Simulation summary

When N<sub>i</sub> diffusion in hexagonal hafnium diboride (HfB<sub>2</sub>) [P6/mmm] (slowest direction, parallel to [001]) is calculated with r²SCAN+rVV10 + harmonic transition-state theory on rescaled r²SCAN geometries and vibrations (remark: not checked against measurements; a lower path may have been missed), the log10 of the diffusion coefficient in m²/s at 100 °C is -25.8, the log10 of the diffusion coefficient in m²/s at 400 °C is -17.2, the log10 of the diffusion coefficient in m²/s at 800 °C is -13.2, the activation energy for diffusion from the Arrhenius slope at 400 °C is 1.44 eV and the log₁₀[D₀/(m² s⁻¹)] at 400 °C is -6.5.
We ran HISS on the V_O–H complex, with one H inside the vacancy, in a-InGaSnZnO (In:Ga:Sn:Zn = 2:1:1:2) (E<sub>F</sub> at the CBM, chemical potentials referenced to ½O<sub>2</sub> and ½H<sub>2</sub>) (remark: a learned potential made the glass; not checked against measurements) and found that its site-to-site standard deviation of the formation energy in charge state +1 is 0.59 eV.
When the reaction Zn* + 2 F* + TMEDA(g) → ZnF2(TMEDA)(g) (TMEDA = tetramethylethylenediamine) at the added Zn atom (originally bonded to 5 F) on ZnF2(110) with one added ZnF2 unit (1.65 nm² cell) is calculated with ωB97M-V//r²SCAN+rVV10 (remark: not checked against measurements), the net reaction energy per atom removed is 0.53 eV.
We ran RPBE//r²SCAN+rVV10 on the reaction Te (adatom) + Sb (top layer) → Te (top layer) + Sb (adatom) (an adatom's exchange into the top layer) on clean GaSb(110) (1.58 nm² cell) (remark: not checked against measurements) and found that its energy barrier is 0.71 eV and its activation energy of the reverse reaction is 1.09 eV.